Simulation summary

crystal  space group  functional  result  experiment
K$_2$Mo$_3$Te$_4$  Pm$\bar{3}$m  r2SCAN meta-GGA  density ρ 5.03 g/cm^3; formation energy with respect to competing phases 140 meV atom⁻¹; cohesive energy 3.62 eV/atom  -
Tl$_2$SiO$_3$  P4/n  r2SCAN meta-GGA  density ρ 6.27 g/cm^3; cohesive energy 4.77 eV/atom  -
La$_3$Al$_8$C$_8$  P$\bar{3}$m1  r2SCAN meta-GGA  density ρ 4.42 g/cm^3; formation energy with respect to competing phases 86 meV atom⁻¹; cohesive energy 5.57 eV/atom; DOS at the Fermi level 0.19 per eV per atom  -
BiCuSe2  P-3m1  r²SCAN+rVV10  density ρ 7.44 g/cm^3; formation energy with respect to competing phases 31 meV atom⁻¹; cohesive energy 3.32 eV/atom  -
CuPdSi$_2$O$_6$  Pmna  r²SCAN+U+rVV10  density ρ 4.58 g/cm^3; formation energy with respect to competing phases 133 meV atom⁻¹  -
CsSiTe$_2$  I$\bar{4}$2m  r2SCAN meta-GGA  density ρ 3.20 g/cm^3; formation energy with respect to competing phases 38 meV atom⁻¹  -
Er15Lu48Si  P-6m2  DFT (PBEsol)  density ρ 10.32 g/cm^3; formation energy with respect to competing phases 20 meV atom⁻¹; DOS at the Fermi level 1.52 per eV per atom  -
Ca$_2$ZnGeO$_5$  Pnma  DFT (PBEsol)  density ρ 4.30 g/cm^3; formation energy with respect to competing phases 166 meV atom⁻¹; DOS at the Fermi level 0.03 per eV per atom  -
Th$_2$Co$_2$In  P4/mbm  r2SCAN meta-GGA  density ρ 11.15 g/cm^3; formation energy with respect to competing phases 42 meV atom⁻¹; cohesive energy 4.99 eV/atom; DOS at the Fermi level 0.78 per eV per atom  -
Fe$_3$Pt  P4/mmm  r2SCAN meta-GGA  density ρ 11.70 g/cm^3; formation energy with respect to competing phases 38 meV atom⁻¹; cohesive energy 5.09 eV/atom; DOS at the Fermi level 0.80 per eV per atom  -
half-Heusler TaIrGe  -  r2SCAN meta-GGA  density ρ 13.82 g/cm^3; formation energy with respect to competing phases -194 meV atom⁻¹; cohesive energy 6.99 eV/atom  -
LiFeO$_2$  Pnma  r²SCAN+U  density ρ 4.42 g/cm^3; formation energy with respect to competing phases 25 meV atom⁻¹  LiFeO2 (cubic, Fm-3m): density = 4.368 g/cm³ (single crystal)
Mn$_4$Si$_3$P  R3  r2SCAN meta-GGA  density ρ 5.99 g/cm^3; formation energy with respect to competing phases 52 meV atom⁻¹; cohesive energy 4.12 eV/atom; DOS at the Fermi level 0.29 per eV per atom  -
SmMgSi  P$\bar{6}$2m  r2SCAN meta-GGA  density ρ 4.99 g/cm^3; formation energy with respect to competing phases 78 meV atom⁻¹; DOS at the Fermi level 0.36 per eV per atom  -
Pd$_8$InB  P3m1  r2SCAN meta-GGA  density ρ 11.01 g/cm^3; formation energy with respect to competing phases 29 meV atom⁻¹; cohesive energy 4.45 eV/atom; DOS at the Fermi level 0.58 per eV per atom  -
Rh$_2$Hg$_5$As$_4$  P4/mnc  r²SCAN+rVV10  density ρ 10.90 g/cm^3; formation energy with respect to competing phases 286 meV atom⁻¹; cohesive energy 2.54 eV/atom; DOS at the Fermi level 0.42 per eV per atom  -
BiOF  Pnma  r²SCAN+D4  density ρ 8.48 g/cm^3; formation energy with respect to competing phases 55 meV atom⁻¹  BiOF (zavaritskite, P4/nmm): density = 9 g/cm³ (measured specific gravity)
CuGeAsTe  Pmn2$_1$  r2SCAN meta-GGA  density ρ 5.78 g/cm^3; formation energy with respect to competing phases 15 meV atom⁻¹; cohesive energy 3.31 eV/atom; DOS at the Fermi level 0.14 per eV per atom  -
Pa$_3$P$_4$  I$\bar{4}$3d  r2SCAN meta-GGA  density ρ 9.52 g/cm^3; formation energy with respect to competing phases -27 meV atom⁻¹; cohesive energy 6.03 eV/atom; DOS at the Fermi level 1.37 per eV per atom  -
Sc$_2$HfFe$_5$Co  P$\bar{3}$m1  r2SCAN meta-GGA  density ρ 7.75 g/cm^3; formation energy with respect to competing phases 12 meV atom⁻¹; cohesive energy 4.96 eV/atom; DOS at the Fermi level 0.42 per eV per atom  -
Te$_3$SO$_{12}$  P2$_1$  r²SCAN+D4  density ρ 5.27 g/cm^3; formation energy with respect to competing phases 26 meV atom⁻¹  -
cubic Mg$_2$Sn  -  r²SCAN+rVV10  density ρ 3.64 g/cm^3; formation energy with respect to competing phases -55 meV atom⁻¹; cohesive energy 2.61 eV/atom  density = 3.53 g/cm³ (antifluorite)
AgAuSe  C2/m  r2SCAN meta-GGA  density ρ 9.62 g/cm^3; formation energy with respect to competing phases 9 meV atom⁻¹; cohesive energy 3.06 eV/atom  -
V3C2  R-3c  r2SCAN meta-GGA  density ρ 5.77 g/cm^3; formation energy with respect to competing phases 50 meV atom⁻¹; cohesive energy 6.40 eV/atom; DOS at the Fermi level 0.71 per eV per atom  -
Ni3Ga3Si4  Im-3m  r2SCAN meta-GGA  density ρ 6.12 g/cm^3; cohesive energy 4.37 eV/atom; DOS at the Fermi level 0.159 per eV per atom  -
TaRu$_2$  Pnma  r2SCAN meta-GGA  density ρ 14.12 g/cm^3; formation energy with respect to competing phases 41 meV atom⁻¹; cohesive energy 7.17 eV/atom; DOS at the Fermi level 0.62 per eV per atom  -
CaPt  P6$_3$/mmc  r2SCAN meta-GGA  density ρ 8.11 g/cm^3; formation energy with respect to competing phases -8 meV atom⁻¹; cohesive energy 4.85 eV/atom; DOS at the Fermi level 0.31 per eV per atom  -
Hf$_2$ZrC$_2$N  P4/nmm  DFT (PBEsol)  density ρ 11.12 g/cm^3; formation energy with respect to competing phases 12 meV atom⁻¹; DOS at the Fermi level 0.21 per eV per atom  -
ScRhV2O8  C2/m  r²SCAN+U  density ρ 4.21 g/cm^3; formation energy with respect to competing phases 4 meV atom⁻¹  -
MnIn$_{31}$As$_{31}$Se  R3m  r²SCAN+rVV10  density ρ 5.57 g/cm^3; formation energy with respect to competing phases 9 meV atom⁻¹; cohesive energy 3.23 eV/atom; DOS at the Fermi level 0.00 per eV per atom  -
CuAlCl$_4$  P$\bar{4}$2c  r²SCAN+rVV10  density ρ 2.75 g/cm^3; formation energy with respect to competing phases 7 meV atom⁻¹; cohesive energy 3.63 eV/atom  -
AgCu$_9$Be$_5$Si$_5$Te$_{20}$  I$\bar{4}$  r²SCAN+rVV10  density ρ 5.68 g/cm^3; formation energy with respect to competing phases 9 meV atom⁻¹; cohesive energy 3.54 eV/atom  -